formula, symmetry, system, functional, remark, result
KOsF6, "R-3, no. 148", "neutral F vacancy defect (Vac_F), 24-atom cell", BEEF-vdW, -, net spin moment of the cell 8.001 μB; largest spin moment on one atom 2.206 μB
Sr2UCu2S5, "C2/m, no. 12", "neutral Cu vacancy defect (Vac_Cu), 30-atom cell", r²SCAN, -, net spin moment of the cell 5 μB; largest spin moment on one atom 1.728 μB
cubic AlP, -, "W incorporated on the Al sublattice (W_Al), 1 in 27", r2SCAN+D3(BJ)-ATM, "doubtful: the moment doesn't fit the electron count, so bands are partly filled on this k-mesh", net spin moment of the cell 2.75 μB; largest spin moment on one atom 1.409 μB
Hf2CrN3, "P-3m1, no. 164", "Mn incorporated on the Cr sublattice (Mn_Cr), 1 in 8", HISS, -, net spin moment of the cell 20.36 μB; largest spin moment on one atom 4.273 μB
CaMnOS, Cmc21, "neutral H interstitial, 32-atom cell", LDA+U, not the ground state, net spin moment of the cell 39 μB; largest spin moment on one atom 4.540 μB
ordered Sc0.75In0.25N, "Pm-3m, no. 221", "C incorporated on the N sublattice (C_N) (next to 6 Sc), 6.25% C", PBEsol, "doubtful: the moment doesn't fit the electron count, so bands are partly filled on this k-mesh", net spin moment of the cell 0.544 μB; largest spin moment on one atom 0.059 μB
UPS, P4/nmm, "Br substituting for S, 12.5% Br", HSE06, -, net spin moment of the cell 18.25 μB; largest spin moment on one atom 2.023 μB
defect chalcopyrite CoGa2S4, -, "In incorporated on the Co sublattice (In_Co), 12.5% In", r2SCAN+rVV10, -, net spin moment of the cell 20 μB; largest spin moment on one atom 2.348 μB
gamma-Ni2SiO4, -, "Ti incorporated on the Si sublattice (Ti_Si), 1 in 4", vdW-DF2, -, net spin moment of the cell 16 μB; largest spin moment on one atom 1.574 μB
Ba5Ta4O15, "P-3m1, no. 164", "P incorporated on the O sublattice (P_O) (site 1 of 3), 1 in 15", PBEsol, doubtful, net spin moment of the cell 0.125 μB; largest spin moment on one atom 0.058 μB
Sr2CaI6, -, "neutral I vacancy defect (Vac_I) (next to 3 Sr) in a sheet, 45-atom cell", LDA, doubtful, net spin moment of the cell 0.000 μB; largest spin moment on one atom 0.000 μB
double perovskite MgLa2GeO6, -, "K incorporated on the La sublattice (K_La), 1 in 6", PBEsol+SOC, -, "net spin moment of the cell 1.951 μB; largest spin moment on one atom 0.297 μB; largest orbital moment on one atom, in size 0.006 μB"